At the SevenNet-l3i5 (machine-learned potential) level, NbRu5RhAl5 (I-4m2) shows a mean atomic volume of 14 Å3/atom.
According to MACE-MPA-0+D3(BJ) (machine-learned potential), In3Se2S (P3m1) has a mean atomic volume of 29 Å3/atom.
According to r²SCAN, Ga5Te6 (C2/m) has a Debye characteristic temperature from elastic data of 230.6 K.
At the vdW-DF3-opt2 level, orthorhombic Ga₂HfO₅ (Cmcm, orthorhombic) shows a calculated E_g (direct) of 3.427 eV.
At the DFT-LDA level, rhombohedral Fe₆Si (R3̄m, rhombohedral) (pressurized to 2.5 GPa) shows a density of states within about 0.2 eV of the Fermi energy of 0.887 states/eV per atom, a spin polarization around the Fermi energy of 45.57 % and a highest spin magnetic moment among all atomic sites of 2.274 μB.
According to HSE, monoclinic Pb₂CdSnTe₄ (P2/m, monoclinic) (remark: doubtful: it includes the strain energy of another functional's geometry) has a formation energy per atom of -0.4 eV atom⁻¹.
According to SCAN+rVV10, rhombohedral AgSb₂Se₄ (R3̄m, rhombohedral) has a mean atomic volume of 25 Å3/atom.
According to HISS, tetragonal MnRu₂As (P4/mmm, tetragonal) (up-up-down magnetic order) has a calculated VBM–CBM gap of 0.0 eV.
At the r²SCAN level, V4MnMo3 (P4/mmm) (P4/mmm order with 33% unlike pairs) shows a calculated VBM–CBM gap of 0.0 eV.
At the LC-ωPBE level, triclinic ordered MgSn₀.₇₅Ge₀.₂₅As₂ (P1, triclinic) (-1% uniaxial strain parallel to [001]) shows a calculated VBM–CBM gap of 5.9 eV.
At the TPSS level, LiHfIrSi (F-43m) shows a hole effective mass (harmonic mean over directions) of 0.673 m_0.
At the r²SCAN level, rhombohedral Sn₃ZnTe₄ (R3̄m, rhombohedral) shows a density of states within about 0.2 eV of the Fermi energy of 0.133 states/eV per atom.